DFT results

We ran rev-vdW-DF2 on Y<sub>3</sub>RuAl<sub>3</sub>Sn<sub>2</sub> in P-62m, hexagonal (at the lattice parameters of Sc<sub>3</sub>RuAl<sub>3</sub>Sn<sub>2</sub>) and found that its density of states within about 0.2 eV of the Fermi level is 0.400 states/eV per atom. We ran MACE-MPA-0 (machine-learned potential) on LuAuO<sub>2</sub> in P6<sub>3</sub>/mmc, hexagonal and found that its volume is 15.8 Å³/atom.